{"formula": "methylated amorphous SiO2 (a model of SiOCH), with 2.8 Si-CH3 and 1.4 OH per nm²", "case": "reaction OctPO3H2 → C8H18O3P* + H* (by O-H scission, opening one of the surface's Si-O bonds; OctPO3H2 = octylphosphonic acid), 2.90 nm² cell", "xc": "r²SCAN+rVV10", "remark": "one patch of a glass that a learned potential made; the slab may have a lower form", "H–O separation at the saddle point for the bond that forms [Å]": 1.01, "O–Si separation at the saddle point for the bond that forms [Å]": 1.76, "d_TS(O–H) of the bond cleaved in the reaction [Å]": 1.59, "d_TS(O–Si) of the bond cleaved in the reaction [Å]": 2.26, "TS imaginary frequency (lower bound) [cm-1]": 110}